Crystal	Case	Functional	Remark	Infrared intensity per cell, sum of the two in-plane polarizations [km/mol]
α-cristobalite SiO2(101) with 4.9 single silanols per nm²	band of the torsion of OH bonded to Hf (one mode per cell) at the reacting site before the step O-Hf(C5H5)(NMe2)(OH)* + H2O → O-Hf(C5H5)(OH)2* + HNMe2 (earlier: HfCp(NMe2)3 binds at O-H and loses NMe2 as HNMe2, then H2O replaces the grafted group's NMe2 with OH, releasing HNMe2), 1.6 nm² cell	PBEsol	not checked against measurements; less sure, as it couples to atoms that were held; rough, from few k-points	83